Calculated properties

Formula & Space group & Functional & Result \\
\hline
HgMn5S4Se2 & P3m1 & SevenNet-0 (machine-learned potential) & bulk elastic modulus 51 GPa \\
SrGe2Se3 & Immm & PET-OMAD-S (machine-learned potential) & cell volume per atom 24.6 Å³ per atom \\